First-principles data

At the ωB97X-D3(BJ) level, the transition state of the gas-phase ligand exchange Ti(N(CH3)2)2Cl2 + SiH2Cl2 → Ti(N(CH3)2)Cl3 + SiH2ClN(CH3)2 (step 2 of the 2-step singlet mechanism) shows an imaginary frequency magnitude of 101 cm⁻¹ and a net Hirshfeld charge on the first reactant moiety of 0.13 e.

At the ωB97X-D3(BJ) level, the transition state of the gas-phase protolysis Rh(CH2CHCH2)3 + CH3C(O)OH → Rh(CH2CHCH2)2(CH3C(O)O) + CH3CHCH2 (reaction path with 2S+1 = 1) shows an imaginary frequency magnitude of 1363 cm⁻¹ and a net Hirshfeld charge on the first reactant moiety of 0.12 e.

According to ωB97X-D3(BJ), the transition state of the gas-phase ligand exchange Cu(iPr-amd) + SiH(CH3)3 → CuH + Si(CH3)3(N(C(CH3)(NCH(CH3)2))(CH(CH3)2)) (singlet path; iPr-amd: N,N'-diisopropylacetamidinate) has an imaginary frequency magnitude of 170 cm⁻¹, a copper–silicon interatomic distance for the additional bond joining the reactants of 2.35 angstrom, a Mayer bond order of the extra copper–silicon bond connecting the two reactant fragments of 0.55 and a net Hirshfeld charge on the first reactant moiety of 0.18 e.

According to ωB97X-D3(BJ), the NbCl3I2 + HI → NbCl2I3 + HCl TS (protolysis, gas phase) (reaction path with 2S+1 = 1) has an imaginary frequency magnitude of 622 cm⁻¹ and a net Hirshfeld charge on the first reactant moiety of -0.02 e.